Calculated properties

Task: estimate the r2SCAN meta-GGA result for a neutral niobium vacancy defect (Vac_Nb) in ZrNbAl4 [#216] (24-atom cell).
Answer: mean outward displacement of first-shell atoms from the defect site 0.028 Å and maximum host-atom displacement 0.038 Å

Task: estimate the r2SCAN meta-GGA result for a neutral cadmium vacancy defect (Vac_Cd) (site 2 of 4) in Cd4Zn2S5Se [#156] (36-atom cell).
Answer: mean outward displacement of first-shell atoms from the defect site -0.142 Å and maximum host-atom displacement 0.176 Å

Task: estimate the r2SCAN meta-GGA result for a neutral tantalum vacancy defect (Vac_Ta) in lithium orthotantalate (Li3TaO4) [#12] (48-atom cell).
Answer: mean outward displacement of first-shell atoms from the defect site 0.201 Å and maximum host-atom displacement 0.423 Å

Task: estimate the r2SCAN meta-GGA result for a neutral silver-on-tungsten antisite (Ag_W) in W3Ag [#221] (32-atom cell).
Answer: mean outward displacement of first-shell atoms from the defect site 0.024 Å and maximum host-atom displacement 0.059 Å

Q: What does DFT (PBEsol) give for a neutral iron-on-hafnium antisite (Fe_Hf) (8-fold site) in Hf4FeZn3 [#123] (32-atom cell)?
A: The mean outward displacement of first-shell atoms from the defect site is -0.173 Å and the maximum host-atom displacement is 0.204 Å.

Task: estimate the r2SCAN meta-GGA result for a neutral arsenic-on-gallium antisite (As_Ga) (site 2 of 3) in In3Ga3P5As [#6] (24-atom cell).
Answer: mean outward displacement of first-shell atoms from the defect site 0.104 Å and maximum host-atom displacement 0.205 Å

Q: What does r2SCAN meta-GGA give for a neutral nickel vacancy defect (Vac_Ni) (site 4 of 4) in TiMoNi4Si9 [#8] (45-atom cell)?
A: The mean outward displacement of first-shell atoms from the defect site is -0.095 Å and the maximum host-atom displacement is 0.289 Å.

Q: What does r2SCAN meta-GGA give for a neutral palladium vacancy defect (Vac_Pd) (4-fold site) in CaPd2Zn2 [#139] (30-atom cell)?
A: The mean outward displacement of first-shell atoms from the defect site is -0.143 Å and the maximum host-atom displacement is 0.147 Å.

Task: estimate the r2SCAN meta-GGA result for a neutral gold vacancy defect (Vac_Au) in AuAg2In [#139] (36-atom cell).
Answer: mean outward displacement of first-shell atoms from the defect site -0.039 Å and maximum host-atom displacement 0.101 Å

Q: What does r2SCAN meta-GGA give for a neutral palladium-on-arsenic antisite (Pd_As) (4-fold site) in Sr2Pd4PAs3 [#115] (40-atom cell)?
A: The mean outward displacement of first-shell atoms from the defect site is 0.098 Å and the maximum host-atom displacement is 0.119 Å.

Task: estimate the r2SCAN meta-GGA result for a neutral scandium vacancy defect (Vac_Sc) in Sc2GeN [#166] (28-atom cell).
Answer: mean outward displacement of first-shell atoms from the defect site 0.175 Å and maximum host-atom displacement 0.208 Å

Task: estimate the r2SCAN+rVV10 result for a neutral selenium vacancy defect (Vac_Se) (site 8 of 8) in TaWMo2Se8 [#8] (24-atom cell).
Answer: mean outward displacement of first-shell atoms from the defect site -0.144 Å and maximum host-atom displacement 0.189 Å

Task: estimate the r2SCAN meta-GGA result for a neutral silicon-on-tungsten antisite (Si_W) in WTi2Si2C5 [#160] (40-atom cell).
Answer: mean outward displacement of first-shell atoms from the defect site -0.160 Å and maximum host-atom displacement 0.204 Å

Q: What does r2SCAN meta-GGA give for a neutral tin-on-calcium antisite (Sn_Ca) (9-fold site) in Ca5Sn2Sb [#140] (32-atom cell)?
A: The mean outward displacement of first-shell atoms from the defect site is -0.081 Å and the maximum host-atom displacement is 0.671 Å.

Q: What does r2SCAN meta-GGA give for a neutral aluminum vacancy defect (Vac_Al) (site 1 of 3) in Sr2Pt3PdAl4 [#115] (30-atom cell)?
A: The mean outward displacement of first-shell atoms from the defect site is 0.085 Å and the maximum host-atom displacement is 0.109 Å.

Q: What does r2SCAN meta-GGA give for a neutral silver vacancy defect (Va_Ag) in AgVF6 [#148] (32-atom cell)?
A: The mean outward displacement of first-shell atoms from the defect site is -0.033 Å and the maximum host-atom displacement is 0.141 Å.